{"formula": "MgCdZnTe3", "sg": "#160", "xc": "HSE06", "theoretical band gap [eV]": 1.93}
{"formula": "Pt3Pd3GeSi2", "sg": "#189", "xc": "HSE06", "volume [Å³ per atom]": 14.7}
{"formula": "BeCdO2", "sg": "#122", "case": "at p = 12 GPa", "xc": "DD-r2SCANH", "theoretical smallest direct gap [eV]": 4.203}
{"formula": "Zn2Ga2S5", "sg": "#164", "xc": "HSE06+D3", "volume [Å³ per atom]": 19.4}
{"formula": "Ba4Sb3AsO14", "sg": "#12", "xc": "r2SCAN", "mean electron effective mass [electron masses]": 0.34}
{"formula": "In3AlSe6", "sg": "#146", "xc": "HSE06", "theoretical smallest direct gap [eV]": 0.657}
{"formula": "HfCo2B2", "sg": "#139", "xc": "GAM", "formation energy [eV per atom]": -0.58}
{"formula": "PbGeAs2", "sg": "#122", "xc": "PBEsol", "remark": "doubtful: the cell is unstable against strain in DFT", "elastic constant C11 [GPa]": 103.1, "elastic constant C12 [GPa]": 58.66, "elastic constant C13 [GPa]": 35.42, "elastic constant C33 [GPa]": 33.05, "elastic constant C44 [GPa]": 10.62}